First-principles data

Q: What does PET-MAD-S 1.6 (machine-learned potential) give for Ge3Sb2Se2STe3 [No. 8] (remark: doubtful: the cell and its end members may not have kept one structure)?
A: The mixing enthalpy with respect to Cm Ge3Sb2Se3Te3 and Cm Ge3Sb2S3Te3 is 7.348 meV atom⁻¹.

Task: estimate the PBEsol result for Ge3Sb2SeS2Te3 [No. 8] (remark: doubtful: the cell and its end members may not have kept one structure).
Answer: mixing enthalpy with respect to Cm Ge3Sb2Se3Te3 and Cm Ge3Sb2S3Te3 -0.220 meV atom⁻¹